First-principles data

zinc-blende AlP (F-43m, cubic), W_Al defect, charge state +1, 2 unpaired electrons, free-carrier scattering neglected, defect concentration 1 × 10²⁰ cm⁻³
functional: r²SCAN + T-matrix and Boltzmann transport
remark: this method missed its lab check on dopants that give free carriers; the defect's scattering is probably a little low; leaves out scattering by the defect's spin or reorientation
kL (T = 200 K): 47.8 W/(m·K)
kL (T = 400 K): 30.4 W/(m·K)
kL (T = 600 K): 22.5 W/(m·K)

bond scission in SiBrCH3* yielding SiCH3* + Br* on hexagonal MoSi2(10-11) terminated by Si atoms
functional: r²SCAN+rVV10//rev-vdW-DF2
remark: not checked against measurements; the surface itself rearranges
reaction energy with each species adsorbed separately: -0.67 eV

6-atom Ir cluster on TiN(111), with a full layer of O in the places of the next N, and H on one O in three, non-reacted adsorption configuration
functional: DFT-PBEsol
remark: the same calculation in r2SCAN+rVV10 missed its lab check; a larger cell may hold a lower, longer shape; rests on an intact structure that is metastable against reacting with the surface; an idealized termination; the flat form isn't level
energy of the heaped or upright form less the flat-lying form: -2.73 eV

GaN, B_Ga-F_N pair, charge +2, Cs symmetry, local vibrational mode: the 2nd highest of 9
functional: DFT-r2SCAN
Δω_harm (¹¹B→¹⁰B at defect B): 30.6 cm-1